Sodium replacing hafnium in CdI2-type hafnium disulfide was studied in r²SCAN+rVV10, where its Bader charge of the Na atom in charge state +1 equals 0.87 e and its Bader charge of the Na atom in charge state -3 equals 0.83 e. Within r²SCAN+rVV10, the etch step (*N)2(*NH)SiF + HCl(g) → (*N)(*NH)SiClF + *NH (HCl breaking the Si-N back bond (to *N)) on β-phase Si₃N₄ (0001) surface functionalized with fluorine at 6.0 atoms/nm² and NH at 6.0 groups/nm² (supercell cross-section 1.50 nm²) (remark: the saddle covers only a later part of the step) is found to have a ΔZPE‡ (relative to the adsorbed state) of 0.10 eV and a ZPE correction to the transition-state energy relative to the separated reactants of 0.14 eV. An N atom (bonded to H and 2 C, and to Cu of the surface) of intact adsorbed HNEtMe on bare Cu(111) (coverage 1.14 per nm²) was studied in RPBE ΔSCF on r²SCAN+rVV10 geometries (remark: its lab check passed, but had no case like this), where its BE(N 1s) relative to the Fermi edge with single-line experimental calibration equals 399.70 eV. a Si dangling bond (backed by two Si and one O) with added H near the interface of HfSiO4 on Si(001) (0.6 Å into the Si from interface 2, the lower (001) face of Si against HfSiO4) was studied in hybrid DFT (HSE06) (remark: one site in one model), where its total spin magnetization in charge state 0 equals 0.00 Bohr magnetons. antipolar orthorhombic Pbca Hf₀.₅Zr₀.₅O₂ with a magnesium cation fraction of 6.25% and a compensating oxygen-vacancy concentration of 3.12% of O sites (+2% biaxial strain relative to the polar phase's (111) plane, lowest-energy orientation for this phase, one Hf₁₅Zr₁₅Mg₂O₆₂ SQS cell) was studied in HSE06 on r²SCAN+rVV10 geometries (remark: not checked against measurements), where its calculated energy gap (counting any defect levels) equals 5.19 eV. Within r²SCAN-D4/SMD//B3LYP-D4 with no outer waters, the aqueous conversion of [Ca(NO3)(OH)(H2O)5] (distorted pentagonal bipyramidal, singlet, ligand bound by 1 O) to [Ca(NO3)(OH)(H2O)4] (capped trigonal prismatic, singlet, ligand bound by 2 O) (balanced by liquid water; ligand, in any protonation state: nitrate) (remark: not checked against measurements) is found to have a standard free energy change ΔG° at 25 °C of 1.8 kJ mol⁻¹. the reaction 3 Al(CH3CH(CH2)CH3)3(g) + 1/2 [Cu(Me-amd)]2(g) → CuAl2(s) + Al(CH3CH(CH2)CH3)2(Me-amd)(g) + 7 CH3C(CH2)CH3(g) + 7/2 H2(g) (Me-amd: N,N'-dimethylacetamidinate) was studied in RPBE//rev-vdW-DF2 (remark: this method missed its lab check, putting depositions too far uphill), where its electronic reaction energy ΔEr equals 1.13 eV, its reaction Gibbs energy at 200 °C with all gaseous species at partial pressures of 1 bar equals -5.48 eV, its reaction Gibbs energy at 300 °C with all gaseous species at partial pressures of 1 bar equals -6.65 eV and its reaction Gibbs energy at 400 °C with all gaseous species at partial pressures of 1 bar equals -7.83 eV. A C atom (bonded to 3 H and N; one of 2 alike) of intact adsorbed SiH3(NMe2) on pristine MgO (100) facet (surface coverage 0.71 nm⁻²) was studied in PBEsol ΔSCF on r²SCAN+rVV10 geometries (remark: not checked against measurements), where its core-level C 1s binding-energy shift (relative to C bonded to 3 H and N in gaseous SiH3(NMe2)) equals -1.54 eV. Within ωB97M-V/SMD//B3LYP-D4 with 12 explicit outer waters plus a DLPNO-CCSD(T) correction found without them, the [TeO₂F₃(OH)]²⁻ + 2 H⁺ + 2 e⁻ ⇌ [TeOF₃(OH)]²⁻ + H₂O couple in water (remark: the method's mean absolute error on like measurements is 0.08 V) is found to have an E°_red (vs. SHE) of 1.03 V. the gas-phase dissociative electron attachment e⁻ + Zr(NMe2)3(OSiH3) → Zr(NMe2)3⁻ + SiH3O was studied in PBE0-D3(BJ)//ωB97X-D3(BJ) (remark: not checked against measurements), where its reaction threshold energy from thermochemistry at 0 K equals 5.60 eV. Si-N scission by HF with HCl (aqueous, SiCN modeled as the cluster Si(CH₃)₂(NH₂)-NHSiH₃) (reactants plus 3 explicit H2O, preformed etchant complex conc. 1 M, associative mechanism) was studied in ωB97M-V/SMD//B3LYP-D4 (remark: this method missed its lab check; ωB97M-V's Si-N barriers are far below those from measured etch rates), where its ΔG‡ at 25 °C (maximum rise in G from the reactants or any prior minimum) equals 33.9 kJ mol⁻¹ and its lg(k/s⁻¹) per bond from Eyring theory at 25 °C and c(preassociated etchant) = 1 mol/L equals 6.9. Within ωB97M-V//r²SCAN+rVV10, the etch step *Zn + *SH + HF(g) + H2O(g) → *Zn-F + H2O(g) + H2S(g) (HF turning SH into H2S, with H2O as the proton's relay) on zinc-blende ZnS(110) with one H₂S per top-layer Zn, one third dissociated into SH and H (1.22 nm^2 surface supercell) (remark: not checked against measurements; a lower path may exist; the reference surface relaxed to a lower form) is found to have an activation energy Ea, referenced to the adsorbed state of 1.34 eV and a ΔETS (relative to the separated reactants) of 0.23 eV. Within DD-PBE0 on HSE06 geometries, a pair made of gallium replacing silicon and aluminum replacing silicon in low quartz (silica) (charge -1, spin 1/2, about C1 symmetry, nucleus: Ga with 4 O at 1.78 to 1.90 Å, part of the defect, 1.9 Å from the atom with the most spin) (remark: the isotropic part lacks core polarization) is found to have a ⁶⁹Ga isotropic hyperfine coupling of -77.6 MHz and a ⁶⁹Ga anisotropic hyperfine parameter b (A∥ = a + 2b) of 1.80 MHz. An O atom (in CH4InO; bonded to H and In; accepting 2 H bonds from O) of the adsorbed product of the step O-InMe2* + H2O → O-InMe(OH)* + CH4 (earlier: InMe3 binds at O-H and loses Me as CH4) on hydroxylated rutile SnO₂(110) with terminal OH groups at 4.7 per nm² and bridging OH groups at 4.7 per nm² (surface coverage 0.78 nm⁻²) was studied in r²SCAN+rVV10 (remark: the product may have lower forms), where its interatomic distance between bonded O and H atoms equals 0.96 angstrom, its interatomic distance between bonded O and In atoms equals 2.07 angstrom, its closest H···acceptor contact distance in hydrogen bonds received from O–H groups equals 1.63 angstrom and its Δz above the uppermost heavy atom of the adsorbate-free surface equals 1.3 angstrom. Within DD-PBE0 on HSE06 geometries, a pair made of a gallium monovacancy and indium replacing gallium in monoclinic gallium oxide (charge -2, spin 1/2, on the Ga site with 4 O at a mean 1.84 Å and the Ga site with 6 O at a mean 2.00 Å, about Cs symmetry, nucleus: Ga with 6 O at 1.91 to 2.11 Å, 1.97 Å from the atom with the most spin, mean of 2 alike) is found to have a CQ(⁶⁹Ga) of 12.1 MHz and a net spin within the atom's Voronoi cell of -0.007 electrons. Within ωB97X-D3(BJ), the transition state of the gas-phase silylation Cu(dmap)2 + SiHCl3 → Cu(SiCl3)(dmap) + Hdmap (doublet path, step 2 of 2; Hdmap: 1-dimethylamino-2-propanol, dmap: 1-dimethylamino-2-propoxide) is found to have an imag. freq. (abs. value) of 52 cm^-1, a net Hirshfeld charge on the first reactant moiety of 0.45 e and a summed atomic spin populations Σρ_spin of the reactant 1 fragment of 1.00. Within hybrid DFT (HSE06), Au on Si's site next to interstitial Mn in diamond cubic Si (space group Fd-3m) (charge 0, spin 2, about Cs symmetry, nucleus: Si with 4 Si at 2.35 to 2.42 Å and 1 Mn at 2.77 Å, 2.77 Å from the atom with the most spin) (remark: sensitive to the k-mesh; the isotropic part lacks core polarization) is found to have a ²⁹Si A-tensor principal component of least magnitude of -3.63 MHz, an intermediate-magnitude principal value of the ²⁹Si hyperfine tensor of -4.27 MHz and a ²⁹Si principal hyperfine coupling constant of largest magnitude of -6.87 MHz. Within PBE0-D3(BJ) on r²SCAN+rVV10 geometries, the reaction Si-CH3 + CH3OH → Si-OCH3 + CH4 of one molecule with one Si-CH3 bond in organosilicate glass (SiCOH) with one methyl group to three Si (modelled as Si30C10O55H30) (at one 1.83 Å bond picked as typical, with the attacked Si bonded to O at 1.61, O at 1.63, O at 1.65 and C at 1.83 Å, and the leaving C to 3 H and 1 Si at angles of 110°, 111° and 112° to the bond) (remark: barely checked against measurements; the glass is a bond-switching model; probably about 0.2 eV too low, to judge by coupled cluster on molecules) is found to have a transition state energy ETS (referenced to the free gas and pristine glass) of 1.79 eV and an Ea (from the molecule's lowest state next to the bond) of 2.23 eV. Within detailed balance with unit sticking on rev-vdW-DF2, CH₃N(CH₃)CH₂C(CH₃)O on Al/Cu-terminated η2-CuAl(001) (axis setting b < c < a) (remark: this method missed its lab check on binding energies) is found to have a lg(k_des/s⁻¹) at T = 200 °C of -8.7, a lg(k_des/s⁻¹) at T = 300 °C of -3.6 and a lg(k_des/s⁻¹) at T = 400 °C of -0.1. gaseous GaC8H20NO in the saturated vapor over solid Ga2(C6H14NO)2(Me)4 (C6H14NO has SMILES CC(C)N([O-])C(C)C) (molecular crystal (hypothetical), prototype: Al analogue, space group: P1̄, f.u. per primitive cell: 1) was studied in r²SCAN-D4//rev-vdW-DF2 (remark: the same calculation in rev-vdW-DF2 missed its lab check on differences between like compounds; melting and decomposition are ignored; this method overstates metal-organics' vapor pressures, on average over tenfold), where its mole fraction at the temperature giving a vapor pressure of 1 Torr equals 0.0027. B on Ga's site next to P on N's site in wurtzite GaN (space group P63mc) (charge +1, spin 1/2, about Cs symmetry, nucleus: Ga with 3 N at 1.92 to 1.93 Å and 1 P at 2.26 Å, 2.26 Å from the atom with the most spin) was studied in PBEsol on HSE06 geometries (remark: this charge is never the stable one; the isotropic part lacks core polarization), where its ⁶⁹Ga isotropic hyperfine coupling equals -26.8 MHz and its ⁶⁹Ga anisotropic hyperfine parameter b (A∥ = a + 2b) equals 2.32 MHz. The band of the O-H stretch of OH bonded to Al and Hf (one mode per cell) at the reacting site after the step O-H* + AlMe3 → O-AlMe2* + CH4 on hydroxyl-terminated monoclinic HfO₂(1̄11) with 2.3 terminal and 2.3 bridged OH per nm² (supercell cross-section 1.3 nm²) was studied in DFT-PBEsol (remark: such values missed their lab check in r2SCAN+rVV10; the product may have lower forms), where its ω_harm equals 3624 cm^-1. Within r²SCAN+rVV10, the band of the Si-N stretch of N bonded to two C and Si (one mode per cell) at the reacting site before the step O-H* + O-SiMe2(NMe2)* → (O)2SiMe2* + HNMe2 (earlier: SiMe2(NMe2)2 binds at O-H and loses NMe2 as HNMe2) on surface-hydroxylated α-Al₂O₃(0001) with bridge-bonded OH at an areal density of 15.3 nm⁻² (supercell cross-section 1.4 nm²) (remark: such values missed their lab check in r2SCAN+rVV10; less sure, as it couples to atoms that were held) is found to have an ω_harm of 618 cm^-1. A Cl atom (bonded to 3 F, and to O of the surface) of intact adsorbed ClF3 on pristine anatase TiO₂(101) (surface coverage 0.86 nm⁻²) was studied in r²SCAN on r²SCAN+rVV10 geometries (remark: at best metastable, as a reacted form is lower; less sure, as electrons probably drifted into a level that the hole pulls down), where its Bader charge of Cl with the core hole (hole charge included) equals 1.12 e and its adsorbate's uptake of Bader electrons in response to core ionisation (overstates the charge transfer) equals 0.57.